First-principles data

Within HSE, Te substituting for Se in a sheet of ScAgP2Se6 (1 in 18) is found to have a VBM depth below vacuum of 6.2 eV. a (110)-oriented antifluorite rubidium oxide surface (t_film = 4.7 Å) was studied in HSE, where its VBM depth below vacuum equals 2.5 eV. Within TASK, a (11-20)-oriented rhombohedral Pb3Mg2S3Se2 surface (R3m) (t_film = 8.1 Å) (remark: doubtful: the cells may differ in a second way, such as a distortion that only some of them made, so their differences needn't come from the stated change) is found to have a VBM depth below vacuum of 5.3 eV. A 2D slab of AsS2 was studied in HISS, where its VBM depth below vacuum equals 6.4 eV. a (100)-oriented monoclinic SnRhTe surface (P21/c) (t_film = 11.8 Å) was studied in r2SCAN+rVV10, where its VBM depth below vacuum equals 5.0 eV. A sheet of Mo2S3Se (Pmc21) (1 layer) was studied in r2SCAN+D3(BJ)-ATM (remark: doubtful), where its VBM depth below vacuum equals 6.2 eV. Within mTASK, a 2D slab of Sb2SeTe2 is found to have a VBM depth below vacuum of 5.1 eV. Within optB88-vdW, a 2D slab of monoclinic PtSSe (Cm) (1 layer thick) (remark: doubtful) is found to have a VBM depth below vacuum of 6.5 eV.